First-principles data

Formula, Space group, Theory, Energy relative to the R3c phase [meV/atom]
orthorhombic LiTaO3, "Cmcm, orthorhombic", GGA-PBEsol, 190.6
tetragonal LiNbO3, "P4/mbm, tetragonal", GGA-PBE, 104.8